DFT results

[HSE06 hybrid DFT] 3C-SiC (space group F-43m), Sc on Si's site, in its lowest form at each charge (remark: not checked against measurements): relaxation volume ΔV_rel of the -1 charge state, Fermi energy at the valence band edge = 10.1 Å^3, Ω_rel for q = -1 with E_F at the conduction-band minimum = 10.5 Å^3, biaxial strain coefficient of the formation energy ((001) plane, tensile strain positive) in charge state -1, Fermi energy at the valence-band maximum = -194 meV/%, dE_f/dε (uniaxial stress ∥ [110], tensile ε > 0, q = -1, E_F = E_VBM) = -103 meV/%
[HSE06 hybrid DFT] Ge-I, complex of the F interstitial and a Ga substitutional, in its lowest form at each charge: Ω_rel at q = 0 = 17.7 Å^3, minimum dE_f/dε over defect orientations for biaxial tensile strain in the (001) plane, charge state 0 = -105 meV/%, (dE_f/dε_∥)_max over orientations, (001) biaxial strain, tension positive, q = 0 = -103 meV/%, minimum ∂E_form/∂ε over orientations, uniaxial tension along [110] with lateral relaxation, charge state 0 = -84 meV/%, maximum ∂E_form/∂ε over orientations, uniaxial tension along [110] with lateral relaxation, charge state 0 = -19 meV/%
[DFT (PBEsol)] cassiterite (SnO2), complex of the Sn vacancy and a Ge atom occupying a Sn lattice site, in the lowest form on its migration path (remark: depends on the cell's size; a rival form or path lies close; not checked against measurements): relaxation volume ΔV_rel of the -4 charge state, Fermi energy at the valence band edge = 1.9 Å^3, Ω_rel for q = -4 with E_F at the conduction-band minimum = -32.5 Å^3
[r2SCAN meta-GGA] sapphire (Al2O3), complex of a Ge atom occupying an Al lattice site and a Ge atom occupying an Al lattice site, in its lowest form at each charge (remark: the pair may not be bound; not checked against measurements): relaxation volume ΔV_rel of the +2 charge state, Fermi energy at the valence band edge = 4.4 Å^3, Ω_rel for q = +2 with E_F at the conduction-band minimum = 20.3 Å^3, biaxial strain coefficient of the formation energy ((001) plane, tensile strain positive) in charge state +2, Fermi energy at the valence-band maximum = 52 meV/%, strain derivative of the defect formation energy for uniaxial stress along [100] (tensile strain positive), charge state +2, E_F at the VBM, minimum over defect orientations = 18 meV/%, formation energy change per unit tensile strain under [100] uniaxial stress, highest value over orientations, q = +2, E_F at the valence band maximum = 19 meV/%
[DD-r2SCAN] m-HfO2, Fe interstitial, in its lowest form at each charge (remark: not checked against measurements): relaxation volume ΔV_rel of the +1 charge state, Fermi energy at the valence band edge = 6.8 Å^3, Ω_rel for q = +1 with E_F at the conduction-band minimum = 8.0 Å^3
[r2SCAN meta-GGA] α-quartz GeO2 (space group P3121, #152), complex of a F atom occupying an O lattice site and a F atom occupying an O lattice site, in its lowest form at each charge (remark: not checked against measurements): Ω_rel at q = 0 = 7.2 Å^3, formation energy sensitivity to equibiaxial tensile strain in the (001) plane for the defect with charge 0, ∂E_form/∂ε = -52 meV/%, minimum ∂E_form/∂ε over orientations, uniaxial tension along [100] with lateral relaxation, charge state 0 = -27 meV/%, maximum ∂E_form/∂ε over orientations, uniaxial tension along [100] with lateral relaxation, charge state 0 = -2 meV/%
[HSE06 hybrid DFT] wurtzite GaN (space group P63mc), Ca on Ga's site next to a vacancy of N, in its lowest form at each charge (remark: not checked against measurements): relaxation volume ΔV_rel of the +1 charge state, Fermi energy at the valence band edge = 11.3 Å^3, Ω_rel for q = +1 with E_F at the conduction-band minimum = 17.4 Å^3, biaxial strain coefficient of the formation energy ((001) plane, tensile strain positive) in charge state +1, Fermi energy at the valence-band maximum = -266 meV/%, strain derivative of the defect formation energy for uniaxial stress along [100] (tensile strain positive), charge state +1, E_F at the VBM, minimum over defect orientations = -96 meV/%, formation energy change per unit tensile strain under [100] uniaxial stress, highest value over orientations, q = +1, E_F at the valence band maximum = -80 meV/%